Crystal  System  Method  Remark  Shortest distance from the molecule's H to an inhibitor's N [angstrom]  Height of the precursor's Ru relative to the undisturbed layer's topmost non-H atom [angstrom]  net Bader charge on the adsorbed molecule [e]
clean (0001) facet of Ru  (ethylcyclopentadienyl)(pyrrolyl)ruthenium adsorbed on a full inhibitor layer of bis(dimethylamino)dimethylsilane (bound by SiMe2(NMe2)2 → SiC6H17N2* + ½ H2; 1.9 per nm²), simulation cell cross-section 1.57 nm²  r²SCAN+rVV10  it binds more strongly between the inhibitors  2.41  1.7  -0.01